Calculated properties

Task: estimate the PBEsol on HSE06 geometries result for a complex of substitutional N on the O site and a H interstitial in bixbyite indium sesquioxide (Ia3̄) (charge +1, spin 1/2, about C1 symmetry, nucleus: In with 5 O at 2.09 to 2.20 Å and 1 N at 2.55 Å, 2.55 Å from the atom with the most spin) (remark: this charge is never the stable one).
Answer: ¹¹⁵In nuclear quadrupole coupling constant -96.3 MHz and atomic spin population (Voronoi partitioning) 0.013 electrons

Q: What does PBEsol on HSE06 geometries give for W on In's site next to a vacancy of In in InGaZnO4 (P2/m) (Ga and Zn ordered in rows, charge +1, spin 1/2, on the In site with 6 O at a mean 2.19 Å and the In site with 6 O at a mean 2.19 Å, about C1 symmetry, nucleus: In with 6 O at 2.13 to 2.24 Å, 5.06 Å from the atom with the most spin)?
A: The ¹¹⁵In nuclear quadrupole coupling constant is 152 MHz and the atomic spin population (Voronoi partitioning) is 0.000 electrons.